{"formula": "ZrRhNiIn", "sg": "F-43m", "case": "Cd replacing In, 1-in-8 replacement", "xc": "r2SCAN+rVV10", "DOS near EF (about ±0.4 eV) [states/eV per atom]": 0.737}
{"formula": "TaS2", "sg": "R-3m", "case": "In replacing Ta, 8.33% In doping", "xc": "OFR2", "remark": "doubtful: the cells may differ in a second way, such as a distortion that only some of them made, so their differences needn't come from the stated change", "DOS near EF (about ±0.4 eV) [states/eV per atom]": 0.313}
{"formula": "YMnPdSi2(100) surface", "sg": "I-4m2", "case": "d_slab = 4.0 Å", "xc": "PBEsol", "remark": "doubtful", "spin polarisation of the electronic states near the Fermi level [%]": -24.44}
{"formula": "ScVF6", "sg": "Fm-3m", "case": "neutral vanadium-on-Sc antisite, 32-atom supercell, referenced to the pure elements", "xc": "TM", "remark": "doubtful: it includes the strain energy of another functional's geometry", "formation energy E_f [eV]": 3.98}
{"formula": "TeAsI", "sg": "P21/m", "xc": "HSE06+D3", "calculated energy gap [eV]": 1.33}
{"formula": "AgTlO2(11-20) surface", "sg": "R-3m", "case": "d_slab = 8.6 Å", "xc": "r2SCAN+D4", "EA [eV]": 5.13}
{"formula": "Ho2CN2O2", "sg": "P-3m1", "case": "Lu substituting for Ho, 1 in 8", "xc": "r2SCAN", "substitution energy [eV]": 0.18}
{"formula": "FeB", "sg": "Cmcm", "case": "Ni replacing Fe, 1-in-12 replacement", "xc": "PBEsol", "DOS near EF (about ±0.4 eV) [states/eV per atom]": 0.737, "spin polarisation of the electronic states near the Fermi level [%]": -47.14, "net μ_spin per cell [μB]": 10.57, "max. atomic spin moment ms [μB]": 1.265}
{"formula": "Ti2MoFe", "sg": "P4/mmm", "xc": "EAM (force field)", "incompressibility [GPa]": 150}
{"formula": "hexagonal LaH3O3", "sg": "P63/m", "case": "neutral La vacancy, 28-atom cell", "xc": "PBEsol", "calculated largest Eg near the Fermi energy [eV]": 4.467, "calculated E_LUMO − E_HOMO [eV]": 0.000}
{"formula": "YMnVSi2", "sg": "I-4m2", "xc": "r2SCAN", "remark": "doubtful", "DOS near EF (about ±0.2 eV) [states/eV per atom]": 0.493, "spin polarisation of the electronic states near the Fermi level [%]": -34.74, "Voigt–Reuss–Hill shear modulus [GPa]": 61.87, "Young's modulus E in the Hill approximation [GPa]": 154.2, "second-order elastic constant C11 [GPa]": 140.4, "second-order elastic constant C12 [GPa]": 88.65}
{"formula": "TiNb5C2N4", "sg": "P1", "case": "B replacing C (next to 6 Nb), 1-in-8 replacement", "xc": "HSE06", "DOS near EF (about ±0.4 eV) [states/eV per atom]": 0.297}